formula & system & theory & remark & result \\
\hline
aqueous-phase Si–O bond cleavage by H2O in a Si(CH$_3$)(OH)$_2$-OSiH$_3$ cluster model of low-k organosilicate glass & 1 extra explicit H2O, pure water, direct path, no adduct & PBE0-D3(BJ)/SMD//B3LYP-D4 & this method missed its lab check & overall free-energy barrier ΔG‡ (25 °C, largest climb from the reactants or any earlier minimum) 124.2 kJ/mol; common logarithm of the transition-state theory (TST) rate per bond per second in pure water at 25 °C -9.0 \\
Ge-O bond breaking by acid hydrolysis (H$_3$O⁺, aqueous) in the Ge(OH)-OGeOH cluster model of GeO & extra explicit waters: 3, etchant: 1 M, mechanism: associative & ωB97M-V/C-PCM//B3LYP-D4 & this method missed its lab check & overall free-energy barrier ΔG‡ (25 °C, largest climb from the reactants or any earlier minimum) 33.9 kJ/mol; log10 k (Eyring, per bond, k in s⁻¹, 25 °C, 1 M etchant) 6.9 \\
peracetic acid oxidation of the Si–C bond of the low-k organosilicate model cluster Si(OSiH$_3$)(OH)$_2$–CH$_3$ in water & 3 extra explicit H2O, [etchant] = 1 M, multistep oxidation pathway & ωB97M-V/C-PCM//B3LYP-D4 & this method missed its lab check; B3LYP-D4 and ωB97M-V disagree, so the saddle may be misplaced; probably too high, as this functional overestimates saddles with a long O-O bond & overall free-energy barrier ΔG‡ (25 °C, largest climb from the reactants or any earlier minimum) 168.9 kJ/mol; log10 k (Eyring, per bond, k in s⁻¹, 25 °C, 1 M etchant) -16.8 \\
the aqueous cleavage of the Ge-O bond of Ge(OH)3-OH by acid hydrolysis with H3O⁺ & 3 further explicit waters, etchant at 1 mol/L, an alternative to the lowest path found, associative path & ωB97M-V/C-PCM//B3LYP-D4 & this method missed its lab check; probably too high, as the hydronium must stay beside the bond & overall free-energy barrier ΔG‡ (25 °C, largest climb from the reactants or any earlier minimum) 49.5 kJ/mol \\